AgGeTe₂ (Pmn2₁, #31) by r2SCAN+rVV10 => average Bader volume of Ag 23.1 Å^3, average Bader volume of Ge 22.2 Å^3, average Bader volume of Te 35.7 Å^3
Au₄Zr₃Ge₄ (Pm, #6) by r2SCAN => average Bader volume of Zr 14.7 Å^3, average Bader volume of Au 22.6 Å^3, average Bader volume of Ge 19.4 Å^3